DFT results

At the r²SCAN level, interstitial H at the Σ9 (221)[1-10] symmetric tilt grain boundary in diamond-cubic Si (charge -1, one solute atom per 1.33 nm²) (remark: not checked against measurements; no finite-size charge correction; its zero is rough, as the thin grains aren't like the bulk) shows an energy change on moving the solute from an interstitial site in bulk Si to the most stable segregation site of -0.26 eV.